Simulation summary

NbPbC2 in P-3m1 / DFT-PBE (remark: doubtful: it includes the strain energy of another functional's geometry) / formation enthalpy: 0.70 eV per atom
Sc₃In₂N₅ in #71, at a pressure of 20 GPa / DFT (LDA) / volume per atom: 10.5 Å^3/atom
fluorite-type magnesium difluoride / DFT (LDA) / static ε_r: 8.4 [experiment: MgF2 (P42/mnm): static permittivity 5.5]
GaAlSb₂ in #115, uniaxial [110] strain of +1% / DFT (LDA) / E_strain: 0.557 meV/atom / stress along the uniaxial loading direction (positive for tension): 0.636 GPa
Ca₂In₃As₃ in #99, uniaxial [110] strain of +1% / SevenNet-l3i5 (machine-learned potential) / E_strain: 0.095 meV/atom / stress along the uniaxial loading direction (positive for tension): 0.113 GPa
In₅P₂As₃ in #160, (112̄0)-plane biaxial strain: -0.75% / GFN1-xTB (tight binding) / volume per atom: 27.2 Å^3/atom
GeSi4C5 in R3m / GFN1-xTB (tight binding) / harmonic mean of the directional hole effective masses: 0.914 m₀
MgSnZn₂O₄ in #156 / DFT-PBEsol / computed band gap: 0.00 eV
Zr₃Nb₂O₁₀ in #12 / DFT (LDA) (remark: doubtful) / DOS near E_F (about ±0.4 eV): 0.481 states/eV per atom
Mo10Ge3Si3 in Fmm2, -0.8% uniaxial strain along [100] / DFT-PBE / DOS near E_F (about ±0.4 eV): 0.690 states/eV per atom / E_strain: 0.954 meV/atom / stress along the uniaxial loading direction (positive for tension): -2.542 GPa
ScMn2OsB4 in Cmcm / DFT-PBE / net magnetization: 0.00 μB/atom
PbSiC₂ in #156 / DFT-PBEsol / ρ: 7.719 g/cm^3 / mean nearest-neighbour distance: 1.973 Å / unit-cell edge length a: 3.375 Å / unit-cell parameter c: 5.655 Å / mean distance between the lead site and the 4 closest atoms: 2.205 Å
SiO2 in P6522, +1.5% uniaxial strain along [0001] / DFT-PBEsol / unit-cell edge length a: 7.295 Å / unit-cell parameter c: 7.153 Å / ρ: 1.816 g/cm^3 / mean nearest-neighbour distance: 1.613 Å / minimum first-shell coordination distance d_min of O: 1.612 Å / longest O bond length in the first coordination shell: 1.614 Å [experiment: unstrained SiO2 (amorphous, fused quartz): density 2200 kg/m³ (298 K)]
TiAlN₂ in #115 / SevenNet-l3i5 (machine-learned potential) / C44: 80.75 GPa / Poisson's ratio (Voigt–Reuss–Hill average): 0.349 / polycrystalline longitudinal sound velocity: 8.909 km s⁻¹ / aggregate shear-wave velocity V_S: 4.292 km s⁻¹ / Debye temperature from elastic wave velocities: 636.2 K
WMoB₄ in #187 / TPSS / DOS near E_F (about ±0.4 eV): 0.272 states/eV per atom
Cs₃CuMnO₄ in #63 / PBE+U / volume per atom: 22.0 Å^3/atom